Computed values

| compound | symmetry | theory | result |
|---|---|---|---|
| MnPdRuO6 | C2/c | r²SCAN+U | Mn 3d orbital occupancy per atom 4.9; mean energy of the filled manganese 3d states measured from the valence band edge -3.90 eV; Pd 4d orbital occupancy per atom 7.8; mean energy of the filled palladium 4d states measured from the valence band edge -4.38 eV; Ru 4d orbital occupancy per atom 5.6; mean energy of the filled ruthenium 4d states measured from the valence band edge -4.25 eV |
| LaNi2Cu10 | Fmmm | DFT-r2SCAN | La 5d orbital occupancy per atom 2.5; E_F-referenced center of mass of the occupied La 5d partial DOS -3.13 eV; La 4f orbital occupancy per atom 0.2; E_F-referenced center of mass of the occupied La 4f partial DOS -2.29 eV; Ni 3d orbital occupancy per atom 8.9; E_F-referenced center of mass of the occupied Ni 3d partial DOS -1.64 eV |